Calculated properties

P-4m2 GaAlAs2 doped with 1.4×10²¹ cm⁻³ C (12.5% of the Ga sites), ordered-alloy model without spin-orbit coupling, periodic arrangement of neutral dopant atoms, undoped bulk r2SCAN cell dimensions by LAK on r2SCAN geometries (remark: not checked against measurements; its carriers are neither clearly free nor bound) → magnetic moment per dopant 0.74 μB, magnetic moment on C 0.10 μB, magnetic moment on C's neighbors 0.15 μB
amorphous Nb2O5 network, reaction Nb-O + NH3 → Nb-NH2 + H-O of one molecule with one Nb-O bond, attack at the Nb of one NbO5 unit, 1.86 Å bond picked for low final-state energy, leaving O shared by 2 Nb with a bridging angle of 110° by rev-vdW-DF2 on r2SCAN+rVV10 geometries (remark: barely checked against measurements; a learned potential made the glass; other bonds change too; probably about 0.2 eV too low, to judge by coupled cluster on molecules; the search is unsure in glasses with a metal; the attacked bond doesn't fully break) → activation barrier (from the molecule's lowest state beside the bond) 1.05 eV
hexagonal La2O3, O-site F adjacent to La-site Ge (F_O–Ge_La), charge -1, spin 1/2, on the O site with 4 La at a mean 2.39 Å, about C1 symmetry, nucleus: Ge with 2 O at 1.93 to 1.99 Å and 1 La at 3.24 Å, part of the defect and with the most spin by r2SCAN on HSE06 geometries (remark: this charge is never the stable one; the isotropic part lacks core polarization) → isotropic ⁷³Ge hyperfine coupling a 35.7 MHz, axial ⁷³Ge hyperfine coupling b (A∥ = a + 2b) -26.6 MHz
2×1-reconstructed Si(100) surface with each dimer atom capped by a single hydrogen atom, reaction Si-H* + Al(OiPr)3 → Si-Al(OiPr)2* + iPrOH (ligand exchange on a hydrogen-ended surface), calculated in a cell of 1.18 square nanometers by r2SCAN+rVV10 (remark: its k-points omit Γ, so the gap may be too wide) → highest occupied level of the slab (before the step, relative to vacuum) -5.25 eV, lowest unoccupied level of the slab (before the step, relative to vacuum) -3.56 eV, highest occupied level of the slab (after the step, with any gaseous product gone, relative to vacuum) -5.05 eV, lowest unoccupied level of the slab (after the step, with any gaseous product gone, relative to vacuum) -3.35 eV
the reaction COOH* → CO2* + H* on Rh(211) precovered with 5.6 CO per nm², 1.07 nm² cell by r2SCAN+rVV10//rev-vdW-DF2 (remark: the same calculation in rev-vdW-DF2 missed its lab check on clean surfaces' barriers; the barrier may be too high, as the path starts above the reactants' lowest state; the slab's lower magnetic state isn't used; it binds differently on the clean surface) → energy of the transition state less that on the clean surface, both relative to the gas 0.21 eV
Cl adsorbed on free-standing single-layer 2H-WS2 with 2% biaxial compressive strain by HSE06 hybrid DFT (remark: such sites, shapes and spins missed their lab check) → net spin moment (charge +1) 0.0 μB, distance from the Cl atom to its nearest neighbour, S (charge +1) 2.00 Å, height of the Cl atom above the sheet's outer atomic plane (charge +1) 1.90 Å, Bader charge of the Cl atom (charge +1) -0.13 e, net spin moment (charge 0) 1 μB, distance from the Cl atom to its nearest neighbour, S (charge 0) 2.49 Å
thermal atomic layer deposition of Cu on Cu(111) using [CuCl]3 and (CH3)3CNH2, doses: 10 Pa for 2 s then 100 Pa for 10 s, with 5 s purges by a mean-field microkinetic model on r2SCAN+rVV10//rev-vdW-DF2 (worse than guessing on published processes) (remark: this model missed its lab check; growth may be false or begin too cold, as the functionals may put it too far downhill; no growth of Cu) → net Cu growth per cycle (100 °C) 0.00 atoms/nm², net Cu growth per cycle (200 °C) 0.00 atoms/nm², net Cu growth per cycle (300 °C) 0.00 atoms/nm², net Cu growth per cycle (400 °C) 0.00 atoms/nm²
amorphous In2O3, one H2 molecule, at one cell's lowest site, centred 2.08 Å from the nearest atom of the undisturbed glass, closest contact H to O 1.89 Å by PBE0-D3(BJ) on r2SCAN+rVV10 geometries (remark: not checked against measurements; a learned potential made the glass; for the intact gas, which may also react with the glass) → solution energy (from the free gas, negative if bound) 0.29 eV